DFT results

RPBE gives In2GaAlO6 (R3, no. 146) (biaxial ε∥ = +2%, (0001) plane) a hole mass (harmonic mean over directions) of 2.696 m_e, an energy relative to the unstrained cell of 9.622 meV/atom and a mean in-plane stress, positive in tension of 6.777 GPa.

r2SCAN meta-GGA gives WMoO6 (P21) (-1% biaxial strain in the (001) plane) (remark: doubtful) a hole mass (harmonic mean over directions) of 1.681 m_e.

PBE+D3(BJ) gives CdPbO2 (P21/m) a hole mass (harmonic mean over directions) of 0.786 m_e.

LDA (VWN) gives In2PI (P-6m2, no. 187) a hole mass (harmonic mean over directions) of 5.076 m_e.